Simulation summary

DFT-r2SCAN gives Ca3PbH2 [Cmcm] a centroid of the Ca-projected phonon DOS of 160 cm⁻¹, a centroid of the Pb-projected phonon DOS of 62 cm⁻¹ and a centroid of the H-projected phonon DOS of 972 cm⁻¹.
DFT-r2SCAN gives Li3SbO4 [P2/c] a centroid of the Li-projected phonon DOS of 354 cm⁻¹, a centroid of the Sb-projected phonon DOS of 241 cm⁻¹ and a centroid of the O-projected phonon DOS of 443 cm⁻¹.
DFT-r2SCAN gives dolomite-type BaSnB$_{2}$O$_{6}$ a centroid of the Ba-projected phonon DOS of 94 cm⁻¹, a centroid of the Sn-projected phonon DOS of 212 cm⁻¹, a centroid of the B-projected phonon DOS of 899 cm⁻¹ and a centroid of the O-projected phonon DOS of 492 cm⁻¹.
r2SCAN+U gives MoCoBa$_{2}$O$_{6}$ [Fm$\bar{3}$m, #225] a centroid of the Ba-projected phonon DOS of 109 cm⁻¹, a centroid of the Co-projected phonon DOS of 192 cm⁻¹, a centroid of the Mo-projected phonon DOS of 270 cm⁻¹ and a centroid of the O-projected phonon DOS of 393 cm⁻¹.
r2SCAN+rVV10 gives minyulite (KAl$_{2}$(PO$_{4}$)$_{2}$F·4H$_{2}$O) a centroid of the K-projected phonon DOS of 124 cm⁻¹, a centroid of the Al-projected phonon DOS of 435 cm⁻¹, a centroid of the H-projected phonon DOS of 1705 cm⁻¹, a centroid of the P-projected phonon DOS of 660 cm⁻¹, a centroid of the O-projected phonon DOS of 507 cm⁻¹ and a centroid of the F-projected phonon DOS of 353 cm⁻¹.
r2SCAN+rVV10 gives SnGa$_{2}$Te [I$\bar{4}$2d, #122] a centroid of the Ga-projected phonon DOS of 151 cm⁻¹, a centroid of the Sn-projected phonon DOS of 127 cm⁻¹ and a centroid of the Te-projected phonon DOS of 108 cm⁻¹.
r2SCAN+rVV10 gives SiSe2 [P21/c] a centroid of the Si-projected phonon DOS of 368 cm⁻¹ and a centroid of the Se-projected phonon DOS of 143 cm⁻¹.
r2SCAN+U predicts that Fe$_{3}$YSr$_{2}$O$_{8}$ [P4/mmm, #123] has a centroid of the Sr-projected phonon DOS of 127 cm⁻¹, a centroid of the Y-projected phonon DOS of 175 cm⁻¹, a centroid of the Fe-projected phonon DOS of 271 cm⁻¹ and a centroid of the O-projected phonon DOS of 390 cm⁻¹.
DFT-r2SCAN predicts that Ba3Ru2O9 [R-3c] has a phonon band center of 292 cm⁻¹, a Debye temperature from the mean lattice vibrational frequency of 560 K, a maximum phonon gap of 58 cm⁻¹, a ZPVE of 54.3 meV atom⁻¹ and a constant-volume specific heat capacity at 298 K of 0.378 kJ/(kg K).
r2SCAN+rVV10 gives Sr$_{3}$PBr$_{3}$ [I4$_{1}$32, #214] a centroid of the Sr-projected phonon DOS of 115 cm⁻¹, a centroid of the P-projected phonon DOS of 228 cm⁻¹ and a centroid of the Br-projected phonon DOS of 89 cm⁻¹.
r2SCAN+U predicts that Cr$_{2}$Ca$_{2}$O$_{7}$ [P$\bar{1}$, #2] has a phonon band center of 371 cm⁻¹, a Debye temperature from the mean lattice vibrational frequency of 713 K, a maximum phonon gap of 118 cm⁻¹, a ZPVE of 69.1 meV atom⁻¹ and a constant-volume specific heat capacity at 298 K of 0.698 kJ/(kg K).
DFT-r2SCAN predicts that AlBiS$_{2}$ [C2/c, #15] has a centroid of the Bi-projected phonon DOS of 56 cm⁻¹, a centroid of the Al-projected phonon DOS of 280 cm⁻¹ and a centroid of the S-projected phonon DOS of 258 cm⁻¹.